An H atom (neighbours Zn at 1.63 Å (which has 3 O), Zn at 2.13 Å (4 O), In at 2.21 Å (4 O); nearest O at 2.75 and 3.02 Å) at an O vacancy holding two H (charge +2; as one H on metal and a hydroxyl; the missing O was bonded to 2 In and 2 Zn; nearest metals Zn at 1.9 Å, Zn at 2.0 Å, In at 2.3 Å, In at 2.7 Å and Ga at 3.5 Å) in low-density amorphous structure of InGaZnO4 at 5.24 grams per cubic centimetre was studied in LAK on r²SCAN geometries (remark: such values missed their lab check, which had only other elements; a learned potential made the glass), where its nuclear quadrupole coupling constant C_Q of ²H equals 0.057 MHz and its η (EFG) equals 0.35. Within HSE06 on r²SCAN geometries, an H atom (of a hydroxyl; nearest O at 1.001 and 1.58 Å; its O has Ga at 1.97 Å (which has 5 O), Ga at 2.14 Å (5 O), Ga at 2.16 Å (4 O)) at interstitial H (charge -1; as a hydroxyl; nearest metals Ga at 2.6 Å, Ga at 2.6 Å, Ga at 2.8 Å, Ga at 2.8 Å and Ga at 2.9 Å) in Ga2O3 with an amorphous structure (remark: such values missed their lab check, which had only other elements; a learned potential made the glass; metals trap two of the electrons, and in HSE06 such forms are almost never as stable as charge +1) is found to have a nuclear quadrupole coupling constant C_Q of ²H of 0.186 MHz and a η (EFG) of 0.07.